r2SCAN+rVV10 with HSE06 band edges predicts that I-42d CuInS₂(110)/F-43m BeTe(110) has a valence offset (film less substrate) of -0.423 eV and a conduction offset (film less substrate) of -1.62 eV. r2SCAN+rVV10 gives InAlTe3 (Cc) a shear modulus of 16 GPa and a Young's modulus of 39 GPa. r2SCAN+rVV10 with HSE06 band edges gives I4/mmm SrO₂(001) covered by P6₃/mmc Ti(0001) (remark: this method failed a lab check: a barrier's change between two metals on one substrate) an electron barrier of 1.58 eV and a hole barrier of 3.13 eV. r2SCAN+rVV10 with HSE06 band edges predicts that single-layer PdS₂/TaSe₂ (remark: this method failed a lab check: a barrier's change between two contacts, against spectra) has an electron barrier of 1.43 eV and a hole barrier of 0.807 eV. r2SCAN with HSE06 band edges predicts that Pt₂Si in contact with CdZnTe₂(001) (remark: this method failed a lab check: a barrier's change between two contacts on one III–V crystal; this method failed a lab check: a barrier's change between two nitrides or other such compounds on Si or Ge) has an electron barrier of 0.808 eV and a hole barrier of 0.669 eV. r2SCAN+rVV10 gives Fm-3m HgF₂(111) deposited on R-3m YOF(0001) a work of separation of 1.09 J/m², a shortest distance across of 2.40 Å and an interface dipole of 0.00784 eV. r2SCAN+rVV10 with HSE06 band edges predicts that Pnma Co2Si(100) on P-1 HfZrO4(001) [baddeleyite (001)] (remark: this method failed a lab check: a barrier's change between two metals on one substrate) has an electron barrier of 1.87 eV and a hole barrier of 3.50 eV. r2SCAN+rVV10 gives P6₃/mmc Pt₂B(0001) deposited on P-3m1 SnSe₂(0001) a shortest distance across of 2.39 Å and an interface dipole of 0.129 eV. r2SCAN+rVV10 with HSE06 band edges gives Cmc2₁ Cs₂S₃(110) covered by Fm-3m Au(111) (remark: this method failed a lab check: a barrier's change between two metals on one substrate) an electron barrier of 1.51 eV and a hole barrier of 0.904 eV. r2SCAN+rVV10 with HSE06 band edges gives Pnma Tl₂BeF₄(001)/I-42d CuInS₂(110) a valence offset (film less substrate) of -1.95 eV and a conduction offset (film less substrate) of 1.93 eV. r2SCAN+rVV10 gives Pnma SrSnO3(010) on Pnma YCuS2(100) a work of separation of 1.51 J/m², a shortest distance across of 2.29 Å and an interface dipole of -1.67 eV. r2SCAN+rVV10 with HSE06 band edges gives P4/nmm AcOCl(001)/Fm-3m BaO(100) a valence offset (film less substrate) of -3.36 eV and a conduction offset (film less substrate) of -0.892 eV. r2SCAN+rVV10 with HSE06 band edges gives Ia-3 Y₂O₃(110)/Fm-3m Cs₂SnCl₆(110) a valence offset (film less substrate) of 1.68 eV and a conduction offset (film less substrate) of 3.44 eV. r2SCAN+rVV10 with HSE06 band edges predicts that P-3m1 ZrSe₂(0001) covered by Pm-3m NdHg(110) (remark: this method failed a lab check: a barrier's change between two metals on one substrate; 4f levels left out) has an electron barrier of 0.136 eV and a hole barrier of 0.710 eV. r2SCAN+rVV10 gives P6₃/mmc Re(10-10) deposited on P3₁21 BiPO₄(0001) a shortest distance across of 2.00 Å and an interface dipole of -0.129 eV. r2SCAN with HSE06 band edges predicts that Cr3W on amorphous HfO2 (remark: a learned potential made the glass; doubtful) has a hole barrier of 3.97 eV. r2SCAN+rVV10 gives Fm-3m RbF(100) deposited on Fd-3m Ge(100) a shortest distance across of 2.38 Å and an interface dipole of -3.13 eV. HSE06 with r2SCAN's spin-orbit shift gives ZrSe2 on WSe2 a calculated lower sheet's gap of 1.72 eV and a calculated upper sheet's gap of 1.08 eV. r2SCAN+rVV10 with HSE06 band edges gives Fm-3m YN(100) on I-42d SiO2(100), fit 2 a valence offset (film less substrate) of 3.57 eV and a conduction offset (film less substrate) of -3.20 eV. r2SCAN+rVV10 with HSE06 band edges predicts that P-4m2 InGaP₂(100) [zincblende (110)]/Pm-3m BaSnO₃(110) has a valence offset (film less substrate) of 2.93 eV and a conduction offset (film less substrate) of 2.13 eV. r2SCAN+rVV10 gives P4/mmm FePt(001) deposited on Fm-3m TiC(100) a work of separation of 3.52 J/m², a shortest distance across of 2.00 Å and a contact potential of -0.0860 eV. r2SCAN+rVV10 gives Fm-3m Cu(111) deposited on P6₃/mmc GaSe(0001), coincidence cell 2 a shortest distance across of 2.48 Å and an interface dipole of 0.963 eV. r2SCAN+rVV10 with HSE06 band edges predicts that Cmcm Hf3AlN(001) on C2/c SrGa4O7(110) (remark: this method failed a lab check: a barrier's change between two metals on one substrate) has an electron barrier of 0.0979 eV and a hole barrier of 4.28 eV. r2SCAN+rVV10 predicts that C2/m Zn₂V₂O₇(111) deposited on P4₂/mnm MgF₂(100) has a work of separation of 1.06 J/m², a shortest distance across of 2.02 Å and an interface dipole of -0.395 eV. HSE gives Zn₄Se₃S (R3m) a calculated least direct gap of 2.48 eV and a calculated band gap with spin-orbit coupling of 2.34 eV. r2SCAN+rVV10 with HSE06 band edges gives Fm-3m CaO(100) on F-43m BeSe(110), fit 2 a valence offset (film less substrate) of 1.19 eV and a conduction offset (film less substrate) of 3.16 eV. a dielectric-dependent hybrid + spin-orbit coupling gives the β-Ga₂O₃–β-Al₀.₇₅In₀.₂₅GaO₃ heterointerface grown on β-Ga₂O₃(010) (remark: this method failed a lab check: barrier for holes) a hole barrier from the first layer into the second of -0.0178 eV. r2SCAN+rVV10 with HSE06 band edges predicts that Fm-3m Au(100) on Pnma CaH2(001), fit 3 (remark: this method failed a lab check: a barrier's change between two metals on one substrate) has an electron barrier of 1.87 eV and a hole barrier of 2.26 eV. r2SCAN+rVV10 with HSE06 band edges gives F-43m ZnS(110) covered by P4/mmm BaNb₇O₉(001) (remark: this method failed a lab check: a barrier's change between two metals on one substrate) an electron barrier of 0.861 eV and a hole barrier of 2.54 eV. r2SCAN+rVV10 with HSE06 band edges predicts that single-layer MoSSe (Se side down)/NiSi₂(111) (remark: this method failed a lab check: a barrier's change between two contacts, against spectra) has an electron barrier of 0.835 eV and a hole barrier of 1.11 eV. r2SCAN+rVV10 predicts that Pm-3n Mo₃Ge(100) deposited on Fd-3m C(100) has a shortest distance across of 2.32 Å and an interface dipole of -0.777 eV. r2SCAN+rVV10 gives Fm-3m NbN(100) deposited on P-4m2 Ga₂AsP(100) [zincblende (110)] (remark: this method failed a lab check: work of separation) a work of separation of 1.25 J/m².